Simulation summary

CdHgCs4Te2 (space group R-3m, #166), neutral mercury-on-cadmium antisite defect, under -2% of biaxial strain in the (0001) plane ({111} on the underlying cubic axes), 32-atom cell, from the pure elements; rev-vdW-DF2 (remark: doubtful: it includes the strain energy of another functional's geometry); E_f -0.52 eV
Al2GaSb3 (space group P3m1, #156), neutral antimony-on-gallium antisite defect, 24-atom cell, from the pure elements; PET-OMat-S (machine-learned potential); E_f 1.54 eV
antiperovskite Ca3SnO (space group Pm-3m), neutral Sn vacancy, 35-atom cell, from the pure elements; PBE+D3(BJ) (remark: doubtful: it includes the strain energy of another functional's geometry); E_f 4.56 eV
WMoC (space group P3m1), neutral Mo vacancy, 27-atom cell, from the pure elements; PET-OMat-S (machine-learned potential); E_f 2.51 eV
InBPAs (space group P3m1), neutral As-on-P antisite, 36-atom cell, from the pure elements; MACE-MPA-0 (machine-learned potential); E_f 0.47 eV
epsilon-ditungsten carbide, neutral interstitial hydrogen, 27-atom cell, W-rich; rVV10 (remark: doubtful: it includes the strain energy of another functional's geometry); E_f 0.72 eV
In6GaP7 (space group R3m, #160), neutral indium monovacancy (site 2 of 6), 42-atom cell, from the pure elements; PBEsol; E_f 4.11 eV
CdFeCs2C6N6 (space group Fm-3m, #225), neutral nitrogen monovacancy, 32-atom cell, from the pure elements; RPBE (remark: doubtful: it includes the strain energy of another functional's geometry); E_f 4.60 eV
Al5Ti2 (space group R-3m, #166), neutral interstitial oxygen, 28-atom cell, Ti-rich; PBE (remark: doubtful: it includes the strain energy of another functional's geometry); E_f -5.24 eV
2H-tungsten disulfide, neutral sulfur monovacancy, under +2% of biaxial strain in the (0001) plane, 24-atom cell, W-rich; PBE (remark: doubtful: it includes the strain energy of another functional's geometry); E_f 1.95 eV
SnGe (space group Pmma), neutral Sn vacancy, 32-atom cell, Ge-rich; MS2 (remark: doubtful: it includes the strain energy of another functional's geometry); E_f 1.90 eV
ReHfSi (space group P31m, #157), neutral silicon monovacancy (9-fold site), 27-atom cell, from the pure elements; PET-OMAD-S (machine-learned potential); E_f 3.82 eV